Simulation summary

harmonic transition-state theory on rev-vdW-DF2 predicts that the surface reaction CH3CCH2* → CH3CCH* + H* on the Al-terminated γ-TiAl(110) surface (remark: this method missed its lab check on barriers) has a log10 of the forward rate constant in s⁻¹ (200 °C) of 11.4, a log10 of the forward rate constant in s⁻¹ (300 °C) of 11.7, a log10 of the forward rate constant in s⁻¹ (400 °C) of 12.0 and a log10 of the backward rate constant in s⁻¹ (300 °C, per site at unit coverages) of 4.2. r2SCAN meta-GGA predicts that a Zn atom (bonded to 4 O; 3.49 Å from the defect) at an O vacancy holding two H (charge 0; as two H on metals; the missing O was bonded to 1 In and 3 Zn; nearest metals Zn at 1.8 Å, In at 2.1 Å, Zn at 2.1 Å, Zn at 2.6 Å and Zn at 3.5 Å) in amorphous oxide with a metal composition of In:Ga:Zn = 1:1:2 (remark: such values missed their lab check; a learned potential made the glass) has a quadrupole coupling C_Q of ⁶⁷Zn of -14.3 MHz and a field-gradient asymmetry η of 0.62. r2SCAN meta-GGA gives B at the coincidence interface of Ru(0001) with Al-terminated α-Al2O3(0001) (Ru replaced by a solute atom 1.5 Å from the interface, coverage one solute per 0.76 nm², 3 and 1 surface cells matched, relative rotation 30°, Al2O3 strained -1.6% and -1.6%) (remark: not checked against measurements; an idealized interface, with no sites tried inside the Al2O3; the cell's two interfaces act on each other across the thin layer; a lower structure may exist) a segregation energy from an interstitial site in bulk Ru (negative if bound) of -0.37 eV. DD-PBE0 on HSE06 geometries predicts that Ge on Si's site next to a vacancy of C in 4H-SiC (P63mc) (4H polytype, charge +1, spin 1/2, on the hexagonal site of Si and the quasi-cubic site of C, about Cs symmetry, nucleus: Si with 4 C at 1.87 to 1.88 Å, 3.07 Å from the atom with the most spin) (remark: the isotropic part lacks core polarization) has an isotropic ²⁹Si hyperfine coupling a of -12.9 MHz and an axial ²⁹Si hyperfine coupling b (A∥ = a + 2b) of -1.37 MHz.